Simulation summary

## Ni3In2S2 in R-3m, -1.5% uniaxial strain along [0001]
DFT (PBEsol) results
density of states within about 0.2 eV of the Fermi level: 0.492 states/eV per atom